According to r²SCAN, vanadium boride (V3B2) (P4/mbm) (remark: not checked against measurements) has a percentage V s character of the projected density of states at the Fermi level of 2 %, a V p-orbital share of the PDOS at E_F of 4 %, a V-d fraction of the projected DOS at the Fermi energy of 86 % and a B p-orbital share of the PDOS at E_F of 7 %.
According to r²SCAN, β-PbLi (Pm-3m) (remark: not checked against measurements; the lattice has imaginary phonons at 295 K in one or more functionals) has a percentage Li s character of the projected density of states at the Fermi level of 3 %, a Li p-orbital share of the PDOS at E_F of 3 %, a percentage Pb s character of the projected density of states at the Fermi level of 11 %, a Pb p-orbital share of the PDOS at E_F of 83 % and a Pb-d fraction of the projected DOS at the Fermi energy of 1 %.
At the r²SCAN level, o-RuScSi (remark: not checked against measurements) shows a percentage Si s character of the projected density of states at the Fermi level of 1 %, a Si p-orbital share of the PDOS at E_F of 21 % and a Si-d fraction of the projected DOS at the Fermi energy of 1 %.
At the r²SCAN level, Nb3Be2 (P4/mbm) (remark: not checked against measurements) shows a percentage Nb s character of the projected density of states at the Fermi level of 5 %, a Nb p-orbital share of the PDOS at E_F of 6 %, a Nb-d fraction of the projected DOS at the Fermi energy of 74 %, a percentage Be s character of the projected density of states at the Fermi level of 4 % and a Be p-orbital share of the PDOS at E_F of 10 %.
According to r²SCAN, ZrCuGa (P63/mmc) (remark: not checked against measurements; the lattice has imaginary phonons at 295 K in one or more functionals) has a percentage Zr s character of the projected density of states at the Fermi level of 1 %, a Zr p-orbital share of the PDOS at E_F of 1 %, a Zr-d fraction of the projected DOS at the Fermi energy of 63 %, a Cu p-orbital share of the PDOS at E_F of 2 %, a Cu-d fraction of the projected DOS at the Fermi energy of 14 % and a Ga p-orbital share of the PDOS at E_F of 19 %.
According to r²SCAN, Pb (Fm-3m) (remark: not checked against measurements; the lattice has imaginary phonons at 295 K in one or more functionals) has a percentage Pb s character of the projected density of states at the Fermi level of 11 %, a Pb p-orbital share of the PDOS at E_F of 87 % and a Pb-d fraction of the projected DOS at the Fermi energy of 2 %.
According to r²SCAN, gamma-titanium monoaluminide (remark: not checked against measurements) has a percentage Ti s character of the projected density of states at the Fermi level of 4 %, a Ti p-orbital share of the PDOS at E_F of 1 %, a Ti-d fraction of the projected DOS at the Fermi energy of 81 %, a percentage Al s character of the projected density of states at the Fermi level of 1 %, an Al p-orbital share of the PDOS at E_F of 11 % and an Al-d fraction of the projected DOS at the Fermi energy of 1 %.
According to r²SCAN, yttrium nickel silicide (YNi4Si) (Cmmm) (with the a axis shorter than b) (remark: not checked against measurements) has a percentage Y s character of the projected density of states at the Fermi level of 2 %, an Y p-orbital share of the PDOS at E_F of 1 %, an Y-d fraction of the projected DOS at the Fermi energy of 12 %, a percentage Ni s character of the projected density of states at the Fermi level of 7 %, a Ni p-orbital share of the PDOS at E_F of 5 % and a Ni-d fraction of the projected DOS at the Fermi energy of 61 %.
According to r²SCAN, vanadium boride (V2B3) (Cmcm) (remark: not checked against measurements) has a V-d fraction of the projected DOS at the Fermi energy of 91 % and a B p-orbital share of the PDOS at E_F of 8 %.
According to r²SCAN, intermetallic Li2PdIn (F-43m) (remark: not checked against measurements) has a percentage Li s character of the projected density of states at the Fermi level of 6 %, a Li p-orbital share of the PDOS at E_F of 4 %, a percentage Pd s character of the projected density of states at the Fermi level of 4 %, a Pd p-orbital share of the PDOS at E_F of 3 %, a Pd-d fraction of the projected DOS at the Fermi energy of 19 % and a percentage In s character of the projected density of states at the Fermi level of 5 %.
At the r²SCAN level, L12 AgPt3 (remark: not checked against measurements) shows a percentage Pt s character of the projected density of states at the Fermi level of 7 %, a Pt p-orbital share of the PDOS at E_F of 3 %, a Pt-d fraction of the projected DOS at the Fermi energy of 84 %, a percentage Ag s character of the projected density of states at the Fermi level of 2 % and an Ag-d fraction of the projected DOS at the Fermi energy of 4 %.
According to r²SCAN, lutetium iridium boride (LuIr3B2) (P6/mmm) (remark: not checked against measurements; the lattice has imaginary phonons at 295 K in one or more functionals) has a percentage Lu s character of the projected density of states at the Fermi level of 3 %, a Lu-d fraction of the projected DOS at the Fermi energy of 11 %, a percentage Ir s character of the projected density of states at the Fermi level of 4 %, an Ir p-orbital share of the PDOS at E_F of 3 %, an Ir-d fraction of the projected DOS at the Fermi energy of 60 % and a percentage B s character of the projected density of states at the Fermi level of 3 %.